Simulation summary

Calculations on the mercury zinc cadmium selenide Hg2Zn3CdSe6 (P1) with DFT (LDA) (remark: doubtful: it includes the strain energy of another functional's geometry) yield a mixing energy relative to HgZn2Se3 and HgCd2Se3 in the Cc structure of 4.946 meV atom⁻¹.